Computed values

Formula & Space group & Theory & Result \\
\hline
monoclinic Mn3In2Br8 & C2/m & r2SCAN+U+rVV10 & formation energy -1.1 eV per atom \\
tetragonal Ir4PdIn5 & P4/mmm & r2SCAN & resistivity times mean free path along worst axis 15.5 ×10⁻¹⁶ Ω m² \\
monoclinic CoNb2O6 & C2/m & r2SCAN+U & computed least direct gap 3.31 eV \\
monoclinic Hf2NiGe2 & C2/m & r2SCAN & states at the Fermi level per eV per atom of its element (Hf 5d) 0.83; states at the Fermi level per eV per atom of its element (Ni 3d) 0.51; states at the Fermi level per eV per atom of its element (Ge 4s) 0.009; states at the Fermi level per eV per atom of its element (Ge 4p) 0.13 \\